Computed values

We ran DFT (r2SCAN) on BaSr2Au8Sn3 (C2/m) and found that its density is 11.11 g/cm³, its energy above competing phases is 19 meV/atom, its cohesive energy is 3.65 eV/atom and its states at Fermi level is 0.37 per eV per atom.
We ran r2SCAN+rVV10 on Ba3Ta4O12 (Im-3m) and found that its density is 8.39 g/cm³, its energy above competing phases is 25 meV/atom, its cohesive energy is 7.17 eV/atom and its states at Fermi level is 0.18 per eV per atom.
When Rb24La7VSb16O48 (P-3m1) is calculated with DFT (r2SCAN), the density is 4.76 g/cm³, the energy above competing phases is 31 meV/atom and the cohesive energy is 4.46 eV/atom.
When NiSi16N31 (R3) is calculated with PBE0, the density is 4.40 g/cm³ and the energy above competing phases is 504 meV/atom.